HSE06-D3(BJ)//r2SCAN+rVV10 with a ωB97M-V cluster correction gives the etch step (*Ge)2(*GeBr)GeBr + H2O(g) → (*Ge)2(*GeBr)Ge(OH) + HBr(g) (H2O replacing Br) on Ge(100)-(2×1), with one Br on each dimer atom (1.28 nm² cell) (remark: r2SCAN+rVV10 missed its lab check on barriers) an energy barrier from the adsorbed reactants to the transition state of 1.29 eV, a relative TS energy (separated reactants = 0) of 0.83 eV, an activation energy of the reverse reaction starting from the adsorbed products of 0.32 eV and an overall reaction barrier, taken as the greatest climb from any state to a later one on the energy profile including desorption of 1.29 eV.
HISS predicts that O on F's site in CaF2 in Fm-3m (net spin 0 μB at charge +1 and 1 μB at charge 0) (remark: a lower electronic state was found; such values missed their lab check) has a vertical luminescence energy for conduction-band electron capture, initial defect charge +1 of 1.62 eV and a vertical optical ionization energy, hole to the valence band, initial charge state +1 of 8.98 eV.
HSE06 on r2SCAN geometries gives a Ga atom (bonded to 5 O; 3.07 Å from the defect) at interstitial H (charge -1; as H on metal; nearest metals Ga at 1.6 Å, Ga at 2.2 Å, Ga at 2.6 Å, In at 2.8 Å and Ga at 3.1 Å) in amorphous In-Ga-O with In:Ga = 1:2 (remark: such values missed their lab check; a learned potential made the glass; usually not the lowest form at this charge) a NQCC C_Q for Ga-71 of -15.4 MHz.
r²SCAN gives vacancy-mediated K diffusion in Ag (metallic silver) in Fm-3m (substituting for Ag, as a complex with a vacant Ag site) (remark: not checked against measurements) an Em (3D) of 0.65 eV, an energy of the highest solute–vacancy exchange transition state above the lowest-energy solute–vacancy pair of 0.02 eV and an impurity–vacancy binding energy (positive if attractive) of 0.45 eV.
HSE predicts that Ga interstitial near the amorphous Al₂O₃/amorphous InGaZn₄O₇ interface (on the amorphous Al₂O₃ side of interface 1 at 0.2 Å, 4 O neighbours in the +3 state and 3 O + 2 Zn in the +1 state) (remark: one site in one model; one charge is only metastable; includes a wider rearrangement of the stack; the defect moves or rebonds away from this site; not converged with the cell's size; its depth differs with its charge; this method missed its lab check) has a Fermi level above the amorphous InGaZn₄O₇ VBM at which charge states +3 and +2 have equal formation energy of 3.09 eV, a (+3/+2) charge transition level below the CBM of amorphous InGaZn₄O₇ of -0.62 eV, a Fermi level above the amorphous Al₂O₃ VBM at which charge states +3 and +2 have equal formation energy of 2.95 eV, a (+3/+2) charge transition level below the CBM of amorphous Al₂O₃ of 2.49 eV, a Fermi level above the amorphous InGaZn₄O₇ VBM at which charge states +3 and +1 have equal formation energy of 2.49 eV and a (+3/+1) charge transition level below the CBM of amorphous InGaZn₄O₇ of -0.01 eV.
HSE gives La-doped ferroelectric HfO₂ (Pca21, 6.25% cation substitution, 1.56% of O sites vacant for charge compensation) with dopants filling adjacent (001) cation planes one after another (Hf₃₀La₂O₆₃ periodic cell, no epitaxial constraint, relaxed lattice) (remark: not checked against measurements) a BH of 201 GPa and an arithmetic mean of the Voigt and Reuss shear moduli of 107 GPa.
r²SCAN gives Ga at the (10-11)[1-210] symmetric tilt grain boundary in hcp Ru (substituting on the most compressed Ru site, one solute atom per 0.66 nm²) (remark: this method missed its lab check) a segregation energy ΔE_seg from a bulk Ru substitutional site (negative if bound) of -0.59 eV.
r2SCAN+rVV10 predicts that EtOH adsorbed on bare β-Si3N4(10-10) (adsorbed as the whole molecule, 0.76 per square nanometre) (remark: not checked against measurements; a bond of the surface opens) has an adsorption energy E_ads (negative = exothermic) of -2.09 eV.
optB88-vdW//rev-vdW-DF2 predicts that CH adsorbed on Rh(211) already carrying 5.6 C adatoms per square nanometre (1.07 nm² of surface per periodic cell) (remark: the same calculation in rev-vdW-DF2 missed its lab check on clean surfaces; the layer rearranges into a lower form than its reference) has an E_f (vs. CH₄(g), H₂(g)) of 0.77 eV and a ΔE_ads relative to the clean surface (positive = weaker adsorption) of 0.12 eV.
r2SCAN+rVV10 predicts that a hydroxylated tetragonal SrTiO₃(001) surface with SrO termination in reconstructed form, carrying OH that bridge two Sr and lattice OH, after 6.6 HF per nm² have adsorbed (simulation cell with a 1.21 nm² cross-section parallel to the surface) (remark: a rebuilt layer, which a real surface needn't reach) has a mean net atomic charge (Bader) before modification, surface Ti that gains 1 added F neighbors of 2.33 e, a mean net atomic charge (Bader) after modification, surface Ti with 1 added F neighbors of 2.32 e, a dbb(Ti–O), mean over intact back bonds, before modification, surface Ti bonded to 1 added F of 1.930 Å and an avg. Ti-O back bond length, modified surface, intact bonds, surface Ti with 1 added F of 1.920 Å.
HSE06 (partly with r2SCAN force constants) + T-matrix and Boltzmann transport predicts that As replacing Hf (As_Hf) in monoclinic hafnium(IV) oxide in P2₁/c (charge state +1, free-carrier scattering neglected, defect concentration 1 × 10²⁰ cm⁻³) (remark: the same calculation in r2SCAN missed its lab check on dopants that give free carriers; the defect's scattering is probably a little low; the host's anharmonic force constants fit less well than usual) has an average rate of phonon scattering by defects at 1.5 THz of 2.3 ns⁻¹, an average rate of phonon scattering by defects at 2 THz of 9.2 ns⁻¹, an average rate of phonon scattering by defects at 3 THz of 63 ns⁻¹, an average rate of phonon scattering by defects at 4 THz of 73 ns⁻¹, an average rate of phonon scattering by defects at 6 THz of 87 ns⁻¹ and an average rate of phonon scattering by defects at 8 THz of 150 ns⁻¹.
r2SCAN+rVV10 predicts that a T-phase (P42/nmc) Hf₀.₅Zr₀.₅O₂ (112) film with 8 layers of metal ions and vacuum on both sides (indexing cell: 3.6 × 3.6 × 5.2 Å, cation order: alternating Hf/Zr planes, biaxial strain: -1.5%, adsorbates: none) (remark: not checked against measurements; the k-mesh can miss a band edge) has an EA (bulk band edge, mean of both faces) of 2.48 eV.
r2SCAN+rVV10 predicts that one Kr atom in amorphous MgAl2O4 (remark: not checked against measurements; a learned potential made the glass) has an incorporation energy at the lowest-energy site (relative to the isolated gas species, negative if bound, median of 5 supercells) of 2.09 eV and a dissolution energy at the most favorable site including zero-point energy (referenced to the free gas, negative for binding, median across 5 cells) of 2.11 eV.
PBEsol ΔSCF on r2SCAN+rVV10 geometries predicts that a surface Ti atom (bonded to 9 Ti, and to O, F and C of the adsorbate; level with the adsorbate-free surface's top heavy atom) beside reacted hexafluoroacetylacetone (enol) (split into C5HF4O2 (on Ti), 2 × F (on Ti) and H (on Ti)) on pristine Ti(0001) (adsorbate coverage of 0.84 per nm²) (remark: its lab check passed, but had no case like this; other products may be lower) has an EB(Ti 2p3/2) (EF = 0, calibrated to one experimental line) of 454.03 eV and a Ti 2p3/2 CLS relative to the substrate component of 0.30 eV.
r2SCAN ΔSCF on r2SCAN+rVV10 geometries predicts that a C atom (in a molecule with no bond to the surface; bonded to 3 H and N) of intact adsorbed MeNH2 on α-cristobalite SiO₂ (101) with silanol number αOH = 4.9 nm⁻² (single silanols) (adsorbate coverage of 0.61 per nm²) (remark: its lab check passed, but had no case like this) has a C 1s core ionization energy (relative to the vacuum level of the surface with no adsorbate, calibrated using one experimental peak) of 291.58 eV.
transition-state theory on r2SCAN+rVV10 gives the reaction N-AlMe2* + NH2 → N-AlMe(NH2)* + Me (ligand's substitution by a radical; following N-H* + AlMe3 → N-AlMe2* + CH4; the grafted Al is bonded to one N and one NH2 of the surface) on AlN(10-10), with one NH2 on each top Al and one H on each top N (0.93 nm² cell) (remark: not checked against measurements) a log10 of the number of barrier crossings per second per free site from the gas at 1 Torr, 100 °C of -6.7, a log10 of the number of barrier crossings per second per free site from the gas at 1 Torr, 200 °C of -4.7, a log10 of the number of barrier crossings per second per free site from the gas at 1 Torr, 300 °C of -3.4, a log10 of the number of barrier crossings per second per free site from the gas at 1 Torr, 400 °C of -2.5, a log10 of the rate constant in s⁻¹ from the adsorbed state at 100 °C of -1.0 and a log10 of the rate constant in s⁻¹ from the adsorbed state at 200 °C of 1.8.
r²SCAN gives an O atom (bonded to 1 Ga and 2 Zn; to 1 Ga and 3 Zn without the defect; 2.84 Å from the defect) at an O vacancy holding two H (charge +2; as one H on metal and a hydroxyl; the missing O was bonded to 2 Ga and 1 Zn; nearest metals Ga at 1.8 Å, Zn at 2.2 Å, Ga at 2.9 Å, Zn at 3.1 Å and Ga at 3.2 Å) in amorphous Ga-Zn-O with Ga:Zn = 1:1 (remark: not checked against measurements; a learned potential made the glass; without the cell's charged background, about 0.2 eV higher per unit of positive charge; with the core hole its sign may differ) an O 1s binding energy shift in the initial-state approximation, relative to the O mean in the pristine film of -0.33 eV and an O 1s BE shift (initial state only, same atom, defective minus pristine) of -0.05 eV.
ωB97M-V/SMD//B3LYP-D4 with no outer waters gives [Cu(H₂PO₄)₃(H₂O)₂]⁻(aq) (square pyramidal, doublet, ligand bound by 3 phosphoryl O, protonated at phosphoryl O ×6; ligand, in any protonation state: phosphate) an energy of the highest occupied molecular orbital of -10.373 eV, an energy of the lowest unoccupied molecular orbital (which may be diffuse) of -0.647 eV, a ΔG_solv (implicit solvent) of -330.6 kJ mol⁻¹ and a dipole moment (origin at the center of mass) of 14.10 D.
r2SCAN + transition-state theory with a kT/h prefactor predicts that a Ge dangling bond back-bonded to three Ge atoms near the GeO₂/Ge(111) interface (1.0 Å into the Ge from interface 1, total charge 0, reaction: Ge• + H2 → Ge-H + H) (remark: one path at one site in one model; the released atom ends up bonded, not free; may include a change elsewhere in the stack; not checked against measurements) has a zero-point-corrected log10 of the reverse reaction rate in s⁻¹ at 125 °C of 3.3 and a zero-point-corrected log10 of the reverse reaction rate in s⁻¹ at 400 °C of 7.5.
r2SCAN+rVV10 with PBEsol's Born charges and ε∞ predicts that TiO₂ (rutile phase, 16-f.u. supercell, 1 O replaced with S) (stress-free, space group Fmm2, the ideal rutile cell's axes a ≤ b, single domain at 0 K and fixed strain) (remark: this method missed its lab check; the rutile cell can't hold a distortion that may lower it; the cell is polar, so this may be a frozen ferroelectric's response; undoped rutile TiO2 comes out much too soft) has a directionally averaged static relative permittivity εr of 265, a static dielectric tensor component εaa of 218, a static relative permittivity along the b axis of 218 and a static dielectric tensor component εcc of 361.
r2SCAN + Landauer transport gives the (11-27)[1-100] symmetric tilt grain boundary in hcp Re (remark: this method missed its lab check; may depend on the cell's size; may not be converged) an area-specific resistance of 1.02 fΩ m², an average electron reflection coefficient of 59.4 % and a Landauer conductance per unit cross-sectional area of 0.5808 ×10¹⁵ S/m².
HISS predicts that the vacancy–Be complex (V_O–Be_Ga) in monoclinic gallium sesquioxide (6 O around the Ga site (mean 2.00 Å) and 3 Ga around the O site (mean 1.87 Å), M = 1 μ_B for charge 0, 0 μ_B for charge -1, charge 0 in its metastable form) (remark: one charge is never the lowest (negative U); such values missed their lab check) has a reorganisation energy λ for q = 0, starting at the q = -1 equilibrium geometry of 1.44 eV, a Huang-Rhys parameter for charge state 0, from the relaxed geometry of charge state -1 of 45, an effective mode energy in charge state 0, one-dimensional 0/-1 configuration coordinate of 28 meV, a reorganisation energy λ for q = -1, starting at the q = 0 equilibrium geometry of 1.60 eV, a Huang-Rhys parameter for charge state -1, from the relaxed geometry of charge state 0 of 41 and an effective mode energy in charge state -1, one-dimensional 0/-1 configuration coordinate of 35 meV.
PBEsol (partly with r2SCAN force constants) + T-matrix and Boltzmann transport gives F on P's site in zinc-blende BP in F-43m (charge -1, 1 unpaired electron, F relaxed off the site, no free-carrier scattering, 1e20 defects/cm³) (remark: the same calculation in r2SCAN missed its lab check on dopants that give free carriers; leaves out scattering by the defect's spin or reorientation; from a small supercell, whose images affect the defect strongly) a LTC at 300 K with the defect modelled solely by its mass difference ΔM of 424 W/(m K) and a lattice thermal conductivity κL at 300 K including only the force-constant perturbation of the defect of 130 W/(m K).
r²SCAN predicts that interstitial hydrogen in amorphous indium gallium tin oxide (In:Ga:Sn = 1:1:1) (charge: +1, geometry: hydroxyl, O–Ga: 1.95 Å, O–Sn: 2.19 Å, H to next O: 2.06 Å) (remark: a learned potential made the glass; this method's wavenumbers just missed their lab check) has a harmonic wavenumber of the O–H stretching mode of 3546 cm⁻¹, an O–H distance of 0.976 Å and a Bader charge of H of 0.60 e.
rev-vdW-DF2 predicts that adsorbed N₂ on Mo(110) with preadsorbed CO at 10.7 per nm² (1.12 nm² of surface per periodic cell) (remark: the layer rearranges into a higher form than its reference, and a lower one may exist) has a minimum bond length from adsorbed-species nitrogen to surface molybdenum of 2.08 Å and an intra-adsorbate N–N bond length of 1.29 Å.
ωB97M-V//r2SCAN+rVV10 predicts that the etch step *Ti + *OH + HCl(g) + H2O(g) → *Ti-Cl + H2O(g) + H2O(g) (HCl turning OH into H2O, with H2O as the proton's relay) on hydroxylated anatase-phase TiO₂(001) at a terminal OH density of 4.7 nm⁻² (simulation cell with a 1.28 nm² cross-section parallel to the surface) (remark: not checked against measurements; a barrierless path may exist; a higher saddle may lie on the way; the saddle covers only a later part of the step) has an intrinsic activation energy (relative to the adsorbed reactant) of 0.20 eV.
rev-vdW-DF2 predicts that dissociation of adsorbed Si₂H₆ into SiH₃SiH₂* and H* on Si-terminated Mo₃Si(110) bearing 3.7 N(CH₃)₂ per nm² (1.35 nm² of surface per periodic cell) (remark: this method missed its lab check on clean surfaces' barriers; the layer rearranges into a higher form than its reference, and a lower one may exist; an adsorbate has partly split; the saddle has no imaginary mode on a rigid slab; the search may have missed a lower arrangement of the layer) has a reverse barrier height, Eb,rev, from products at infinite separation on the surface of 0.47 eV.
HSE06 on r2SCAN geometries predicts that an O atom (bonded to 2 Ga and 1 Zn; 3.00 Å from the defect) at an O vacancy (charge 0; the missing O was bonded to 2 In, 1 Ga and 1 Zn; nearest metals Zn at 1.4 Å, In at 1.8 Å, In at 2.3 Å, Ga at 2.7 Å and Ga at 3.8 Å) in non-crystalline In–Ga–Zn oxide with [In]:[Ga]:[Zn] = 2:3:1 (remark: such values missed their lab check; a learned potential made the glass) has a nuclear quadrupole coupling constant C_Q of ¹⁷O of 6.57 MHz.
PBEsol on r2SCAN+rVV10 geometries predicts that a free-standing (010) film of 6 cation layers cut from polar orthorhombic (Pca21) ZrO2 (polar axis c, 2×1 cell, bare, doped with 2 Gd for Zr and 1 O vacancy per 54 Å² cell, dopants in the second cation layer) (remark: the same calculation in r2SCAN+rVV10 missed its lab check; the doped film is only metastable; the doped film is only metastable with the dopants in the middle; includes a rearrangement of a face with the dopants in the middle) has a dopant segregation energy relative to the middle of the slab (negative = favorable) of 0.223 eV per Gd.
r2SCAN on HSE06 geometries gives Y replacing Ge (Y_Ge) in rutile germanium(IV) oxide in P4₂/mnm (charge +1, spin 1, about C2v symmetry, nucleus: Ge with 6 O at 1.79 to 1.94 Å, 1.94 Å from the atom with the most spin, mean of 2 alike) (remark: the isotropic part lacks core polarization) a ⁷³Ge Fermi contact hyperfine interaction of 4.04 MHz and a ⁷³Ge axial hyperfine parameter b (defined by A∥ = a + 2b) of 0.11 MHz.
transition-state theory on HSE06-D3(BJ)//r2SCAN+rVV10 predicts that the reaction SiH2Cl2(g) → SiHCl2* + H* (dissociative adsorption) at the two atoms of one dimer (bare Si and bare Si) on clean Si(001) 2×1 (cell cross-section 2.36 nm² parallel to the surface) (remark: r2SCAN+rVV10 missed its lab check on barriers) has a log10 of the rate constant in s⁻¹ from the adsorbed state at 400 °C of 9.6 and a log10 of the rate constant in s⁻¹ from the adsorbed state at 600 °C of 10.1.
r²SCAN gives interstitial hydrogen in amorphous indium gallium tin oxide (In:Ga:Sn = 4:1:1) (avg. over O sites with 1 O–In, 1 O–Ga and 1 O–Sn bonds) (remark: a learned potential made the glass; not checked against measurements) a relative energy with respect to the average oxygen site, charge +1 of 0.02 eV.